Calculated properties

When a surface Zn atom (bonded to 2 O, and to Cl of the adsorbate; 0.1 Å above the adsorbate-free surface's top heavy atom) beside the adsorbed product of the step TiCl3* → TiCl2* + Cl* (earlier: TiCl4 dissociates at its bond to Cl) on bare wurtzite ZnO(10-10) (coverage 0.75 per nm²) is calculated with r2SCAN+rVV10 (remark: the product may have lower forms), the minimum Zn–O bond length is 1.90 Å, the maximum bond distance r_max(Zn–O) is 1.95 Å and the distance from surface Zn to the bonded Cl atom of the adsorbate is 2.20 Å.